Calculated properties

monoclinic ordered Hf₀.₅Ti₀.₅O₂ (space group P2₁), neutral hafnium vacancy, supercell of 24 atoms
functional: PBEsol
net spin moment of the cell: 4 μB

W2SSeTe2 (space group P3m1), Sb substituting for Te (site 1 of 2), 1 in 8
functional: r²SCAN+rVV10
lattice constant a: 3.396 Å
lattice constant c: 13.36 Å
mean distance from the doped site to its 3 nearest neighbours: 2.773 Å
change in volume per atom: -0.172 %